First-principles data

compound & case & theory & remark & isotropic ⁶⁹Ga hyperfine coupling [MHz] & principal ⁶⁹Ga hyperfine value (smallest in size) [MHz] & principal ⁶⁹Ga hyperfine value (middle in size) [MHz] & principal ⁶⁹Ga hyperfine value (largest in size) [MHz] \\
\hline
amorphous ternary oxide containing gallium and zinc in a mole ratio of 5 to 1 & Ga atom (neighbours O at 1.77, 1.89 and 1.90 Å; nearest metal Ga at 2.51 Å; 2.41 Å from the defect) at an O vacancy holding one H (charge 0; as H on metal; the missing O was bonded to 3 Ga; nearest metals Ga at 1.7 Å, Ga at 1.8 Å, Ga at 2.4 Å, Ga at 3.4 Å and Ga at 3.7 Å) & LAK on r2SCAN geometries & not checked against measurements; a learned potential made the glass; the isotropic part lacks core polarization; this form is never the stable one in HSE06 & 545 & 475 & 482 & 676 \\